Calculations on SrMgZnF6 [P312] (+0.5% biaxial strain in the (0001) plane) with DFT (PBEsol) yield an E_strain of 0.182 meV atom⁻¹ and an average in-plane stress (tensile positive) of 0.523 GPa.
With PET-OMat-S (machine-learned potential), we obtain for Ni2Ir5Si2Ge2 [P3m1, #156] a C11 of 253.4 GPa, a C12 of 257.7 GPa, a C13 of 158.8 GPa, a C33 of 256.4 GPa and a C44 of -196.9 GPa.
With DFT-LDA, we obtain for AuSe2Br6 [P-1] an electronic density of states near the Fermi level (within about 0.2 eV) of 0.342 states/eV per atom.
Calculations on epsilon-SnCu3 [Pmmn, #59] with hybrid DFT (HSE06) yield an electronic density of states near the Fermi level (within about 0.2 eV) of 0.201 states/eV per atom.
With DFT (r2SCAN), we obtain for ordered Rb2Zn0.5Cd0.5Ge0.5Sn0.5 [Cm, #8] (50% unlike-species pairs, Cm ordering) a theoretical E_gap of 0.50 eV.
Calculations on HfPt2NiGe2 [P-4m2] with MACE-MPA-0 (machine-learned potential) yield a V/N of 16.5 Å³/atom.
Calculations on K4Mg2SnSi [Amm2] with DFT (PBEsol) yield an enthalpy of formation of -0.06 eV atom⁻¹.
With DFT (r2SCAN), we obtain for NbB12 [Fm-3m, #225] a ν (Hill average) of 0.197, an aggregate compressional wave velocity V_P of 11.43 km/s, a polycrystalline transverse sound velocity of 7.017 km/s and a Debye temperature (elastic) of 1172 K.
With DFT (PBEsol), we obtain for BiAuPd5 [P4/mmm, #123] (remark: without LO-TO splitting) a highest-frequency Γ mode without LO–TO splitting of 201 cm^-1.
With DFT (r2SCAN), we obtain for Fe4C3O [R-3m, #166] an enthalpy of formation of 0.21 eV atom⁻¹.
With PET-MAD-S 1.6+D3(BJ) (machine-learned potential), we obtain for ordered Mg0.25Cd0.25Hg0.5S [R3m, #160] a bulk elastic modulus of 59 GPa.
Calculations on Al2YLa [P4/mmm, #123] with DFT (PBEsol) yield an electronic density of states near the Fermi level (within about 0.2 eV) of 0.415 states/eV per atom and a Fermi-surface average of v_F of 4.550 10⁵ m/s.